First-principles data

At the HSE06 level, RaCoO2Cl (#63) shows a largest sphere-integrated Co moment magnitude of 1.72 μ_B.
According to HSE06, NaTlCu2F8 (#97) has a largest sphere-integrated Cu moment magnitude of 0.81 μ_B.
At the HSE06 level, CsMn2GeCl8 (#147) shows a largest sphere-integrated Mn moment magnitude of 4.25 μ_B and a largest sphere-integrated Ge moment magnitude of 0.23 μ_B.
According to HSE06, Sr2FeSnO6 (#123) has a largest sphere-integrated Fe moment magnitude of 3.59 μ_B.